DFT results

| Crystal | Symmetry | Theory | Reflectance at 589 nm [%] | Refractive index at 589 nm | Extinction coefficient at 589 nm | Refractive index at 193 nm | Extinction coefficient at 193 nm |
|---|---|---|---|---|---|---|---|
| Mg2In3MnS8 | R-3m, no. 166 | DFT (PBEsol) | 24.19 | 2.819 | 0.537 | 2.095 | 1.900 |